Calculated properties

| Crystal | Space group | Theory | Result | experimental value |
|---|---|---|---|---|
| In5Tb3S12 | P21/m | r2SCAN meta-GGA | B/G ratio 2.40; P-wave velocity VP 4.38 km/s; shear wave velocity 2.27 km/s; mean sound velocity vm 2.54 km/s; θD 267 K; amorphous limit of the lattice thermal conductivity 0.62 W/(m K) | - |
| K4Y3NpSe8 | R-3m | r2SCAN+rVV10 shifted to the HSE06 gap | theoretical E_onset − Eg 0.05 eV; E_onset (direct absorption, α = 10/μm) 4.04 eV; α_dir(589 nm) 0.91 per μm; theoretical maximum power conversion efficiency of a 0.5 μm thick solar cell from direct absorption 19.6 % | - |
| Au2Ag2Mg | C2/m | r2SCAN meta-GGA | imaginary part of the dielectric constant due to interband transitions at 3 eV 4.9; imaginary part of the dielectric constant due to interband transitions at 5 eV 3.9 | - |
| RhFe2Ta | P4/mmm | r2SCAN + SOC | anisotropy constant K 3.78 MJ/m³; magnetic anisotropy energy (MAE) 0.64 meV per magnetic atom; μ₀H_K 12 T; magnetic hardness parameter κ 2.66; upper bound on (BH)_max 134 kJ/m³; spin-only magnetisation 0.82 T | - |
| Ba7Br2Cl12 | P-6 | r2SCAN+rVV10 | avg. Bader charge (Ba) 1.61 e; avg. Bader charge (Br) -0.82 e; avg. Bader charge (Cl) -0.80 e | - |
| AgCaP | P4/nmm | HSE06 hybrid DFT | theoretical VBM–CBM gap 0.86 eV | - |
| MnRb2Br4 | I4/mmm | r2SCAN+U+rVV10 | electron effective mass for density of states calculations 0.51 mₑ; Nc at 300 K 9.2e+18 cm⁻³; energy difference from the first conduction band to the next with the same spin 0.18 eV; mh* 3.1 mₑ; m*_DOS,h 2.9 mₑ; effective DOS Nv (T = 300 K) 1.2e+20 cm⁻³ | - |
| antifluorite K2O | Fm-3m | r2SCAN meta-GGA | E_form -1.17 eV per atom | formation enthalpy = -363 kJ/mol (cubic) |
| CoTa4B | P4/mcc | r2SCAN meta-GGA | bare intraband plasma frequency ħω_p 2.83 eV; lowest of the three principal unscreened plasma energies 2.61 eV; lowest-energy plasmon 21.51 eV; localised surface plasmon Q factor (−ε1/ε2) for 633 nm light 0.03; solar-weighted absorptance of an optically thick sample 40 %; luminous transmittance of a 10 nm thick film 19 % | - |
| Bi3InSn2Se8 | C2/m | r2SCAN+rVV10 | Sn 5s orbital occupancy per atom 1.9; mean energy of the filled tin 5s states measured from the valence band edge -5.44 eV; Sn 5p orbital occupancy per atom 1.8; Se 4p orbital occupancy per atom 4.5; mean energy of the filled selenium 4p states measured from the valence band edge -2.58 eV | - |
| AlGa8Mg6 | R-3 | r2SCAN meta-GGA | optical dielectric constant (real part, 633 nm) -29; imaginary dielectric function ε2(633 nm) 17 | - |
| Ni9Cr2Ge | P4/mmm | r2SCAN meta-GGA | magnetic polarization J 0.48 T; spin polarization at the Fermi level 22 % | - |